{"compound": "lithium- and indium-codoped wurtzite ZnO, with 4.17% and 4.17% of cation sites occupied, respectively", "system": "fully relaxed, single Zn44Li2In2O48 SQS", "method": "DFT-HSE06", "remark": "the same calculation in r2SCAN+rVV10 missed its lab check", "high-frequency dielectric constant perpendicular to the c axis": 3.72, "out-of-plane optical dielectric constant (parallel to c)": 3.78}
{"compound": "zinc- and zirconium-codoped wurtzite AlN, with 8.33% and 8.33% of cation sites occupied, respectively", "system": "zero pressure, single Al40Zn4Zr4N48 SQS realization, lowest switching path found with all atoms free to move independently, 48 f.u.", "method": "DFT (LDA)", "remark": "not checked against measurements", "polarisation switching barrier [meV per formula unit]": 84.6}